Computed values

compound	symmetry	case	method	result
Pd4Mg3In5	P-43m	-	r2SCAN	atomic volume 21 A^3/atom
BeIn2SnAs2P2	C2	-	r2SCAN	atomic volume 24 A^3/atom
ordered W0.5Mo0.5S1.5Se0.5	P3m1	-	vdW-DF3-opt1	calculated direct band gap 1.114 eV
C6N6O3	P63/m	at 2 GPa	r²SCAN+D3(BJ)	calculated direct band gap 2.385 eV